Formula	Symmetry	Case	Method	Remark	IP [eV]
CdSiP2	I-42d	(110) surface	r2SCAN+rVV10	-	5.75
Ga3 P1 Se3(010) slab	Pmn2₁	-	r2SCAN+rVV10	-	5.60
holmium magnesium titanium oxide (Ho₂MgTiO₆)	P2₁/c	(111) face	r²SCAN	4f levels left out	6.65
Ge1 S4 Sc2(100) slab	Pnma	-	r²SCAN	-	5.59
Br4 Se1 Tl2(101) slab	I4/mmm	-	r²SCAN	-	5.54
Mg2AlAsN4	Pmn21	(010) surface	r²SCAN	-	4.72
pyrochlore scandium pyrogermanate(110) slab	-	-	r2SCAN+rVV10	-	6.62
barium borophosphate (BaBPO₅)	P3₂21	(101̄0) face	r²SCAN	-	6.71
Ag3 Sb1 Se4(010) slab	Pmn2₁	-	r2SCAN+rVV10	-	5.44
In1 Si1 Te3(0001) slab	R3̄	-	r2SCAN+rVV10	-	5.52
lanthanum bismuth oxide (La₃BiO₇)	Cmcm	(011) face	r²SCAN	-	5.72
B4 O11 Sc2 Sr2(102) slab	P1̄	-	r²SCAN	-	5.81